{"formula": "Si(100)-(2×1) slab fully H-capped at the dimers, one H per dimer atom", "case": "etch step H2O2(g) → H2O (near the surface, with no covalent bond to it) + O (on the site's own Si and its neighbour Si), with the surface's Si-Si parted (the first reaction of H2O2 near the Si-Si back bond of (*O)(*Si)(*SiH)SiH; O inserted in one of its back bonds), 1.18 nm² surface cell", "xc": "transition-state theory on RPBE//r2SCAN+rVV10", "remark": "r2SCAN+rVV10 missed its lab check on barriers; another bond may react more easily", "log10 of the rate per vacant site in s⁻¹ for barrier crossing from the gas phase, 1 Torr and 25 °C": -7.6, "log10 of the rate per vacant site in s⁻¹ for barrier crossing from the gas phase, 1 Torr and 250 °C": -3.4, "log10 of the rate per vacant site in s⁻¹ for barrier crossing from the gas phase, 1 Torr and 600 °C": -0.9}
{"formula": "α-cristobalite SiO2(101) with 4.9 single silanols per nm²", "case": "reaction O-H* + HfI4 → O-HfI3* + HI (first ligand exchange), 1.63 nm² cell", "xc": "transition-state theory on rev-vdW-DF2//r2SCAN+rVV10", "remark": "r2SCAN+rVV10 missed its lab check on barriers; a lower path may exist; the products lie above the transition state", "log₁₀ of the rate of crossing the barrier from the gas, per free site, in s⁻¹, at p = 1 Torr and T = 200 °C": 3.5, "log₁₀ of the rate of crossing the barrier from the gas, per free site, in s⁻¹, at p = 1 Torr and T = 300 °C": 2.7, "log₁₀ of the rate of crossing the barrier from the gas, per free site, in s⁻¹, at p = 1 Torr and T = 400 °C": 2.1, "base-10 logarithm of the rate constant (s⁻¹) at 100 °C, with the adsorbed state as the initial state": 7.6, "base-10 logarithm of the rate constant (s⁻¹) at 200 °C, with the adsorbed state as the initial state": 8.5, "base-10 logarithm of the rate constant (s⁻¹) at 300 °C, with the adsorbed state as the initial state": 9.1}
{"formula": "Si(001)-(2×1) with all other surface sites capped by H", "case": "reaction SiH3CH3(g) → SiH3* + CH3* (dissociative adsorption; SiH3 goes to the Ge atom and CH3 to the Si atom) at the two atoms of one dimer (bare Si and bare Ge), 2.36 nm² surface cell", "xc": "transition-state theory on RPBE//r2SCAN+rVV10", "remark": "r2SCAN+rVV10 missed its lab check on barriers", "log₁₀ of the rate of crossing the barrier from the gas, per free site, in s⁻¹, at p = 1 Torr and T = 400 °C": -10.7, "log₁₀ of the rate of crossing the barrier from the gas, per free site, in s⁻¹, at p = 1 Torr and T = 600 °C": -7.9, "log₁₀ of the rate of crossing the barrier from the gas, per free site, in s⁻¹, at p = 1 Torr and T = 800 °C": -6.0, "log₁₀ of the rate of crossing the barrier from the gas, per free site, in s⁻¹, at p = 1 Torr and T = 1000 °C": -4.7}
{"formula": "Ge(001)-(2×1) with all other surface sites capped by H", "case": "reaction SiCl4(g) → SiCl3* + Cl* (dissociative adsorption) at the two atoms of one dimer (bare Ge and bare Ge), 2.56 nm² surface cell", "xc": "transition-state theory on HSE06-D3(BJ)//r2SCAN+rVV10", "remark": "r2SCAN+rVV10 missed its lab check on barriers", "log₁₀ of the rate of crossing the barrier from the gas, per free site, in s⁻¹, at p = 1 Torr and T = 300 °C": 1.8, "log₁₀ of the rate of crossing the barrier from the gas, per free site, in s⁻¹, at p = 1 Torr and T = 400 °C": 1.8, "log₁₀ of the rate of crossing the barrier from the gas, per free site, in s⁻¹, at p = 1 Torr and T = 500 °C": 1.8, "base-10 logarithm of the rate constant (s⁻¹) at 300 °C, with the adsorbed state as the initial state": 7.6, "base-10 logarithm of the rate constant (s⁻¹) at 400 °C, with the adsorbed state as the initial state": 8.3, "base-10 logarithm of the rate constant (s⁻¹) at 500 °C, with the adsorbed state as the initial state": 8.7}
{"formula": "stepped (0001̄) surface of 4H-SiC (bilayer step height), all other surface sites capped by H", "case": "reaction GeH4(g) → GeH3* + H* (dissociative adsorption) at two neighbouring atoms of a step's edge (bare Si and bare Si), 2.62 nm² surface cell", "xc": "transition-state theory on RPBE//r2SCAN+rVV10", "remark": "r2SCAN+rVV10 missed its lab check on barriers; a barrierless path may exist; a spin crossing wasn't calculated; a structure isn't fully relaxed; its electronic state is in doubt", "log₁₀ of the rate of crossing the barrier from the gas, per free site, in s⁻¹, at p = 1 Torr and T = 1100 °C": 2.5, "log₁₀ of the rate of crossing the barrier from the gas, per free site, in s⁻¹, at p = 1 Torr and T = 1350 °C": 2.7, "log₁₀ of the rate of crossing the barrier from the gas, per free site, in s⁻¹, at p = 1 Torr and T = 1600 °C": 2.9}
{"formula": "β-Si3N4(0001) with 6.0 F and 6.0 NH per nm²", "case": "etch step (*N)2(*NH)SiF + HF(g) → (*N)2SiF2···*NH2 (HF adding across the Si-N back bond (to *NH)), 1.50 nm² cell", "xc": "transition-state theory on rev-vdW-DF2//r2SCAN+rVV10", "remark": "r2SCAN+rVV10 missed its lab check on barriers", "base-10 logarithm of the reaction rate in s⁻¹ per unoccupied site, starting from the gaseous reactant at 1 Torr and 25 °C": -12.7, "base-10 logarithm of the reaction rate in s⁻¹ per unoccupied site, starting from the gaseous reactant at 1 Torr and 250 °C": -6.3, "base-10 logarithm of the reaction rate in s⁻¹ per unoccupied site, starting from the gaseous reactant at 1 Torr and 600 °C": -2.9, "log10 of the forward rate constant (s⁻¹) at 25 °C, starting from the adsorbed reactant": -6.2}